First-principles data

Formula, Case, Method, Remark, E_HOMO − E_vac of the slab before the reaction step [eV], E_LUMO of the slab vs. vacuum (before the step) [eV]
bare alpha-quartz SiO2 (0001) with bridging-oxygen (siloxane) termination, "reaction ZrCl4 → ZrCl3* + Cl* (dissociative adsorption), A_cell = 1.44 nm²", r2SCAN+rVV10, one edge is a state of the slab's back, -8.78, -2.26